Calculated properties

Within PBEsol ΔSCF on r²SCAN+rVV10 geometries, an O atom (bonded to H and C; accepting an H bond from N, donating an H bond to O) of intact adsorbed hexafluoroacetylacetone (enol) on TiN(111), with a full layer of NH in the places of the next N (coverage 1.08 per nm²) (remark: not checked against measurements; an idealized termination; a bond of the surface opens) is found to have a core-level O 1s binding-energy shift (relative to O bonded to H and C in gaseous Hhfac, after adding the adsorbate-free surface's work function) of -4.38 eV.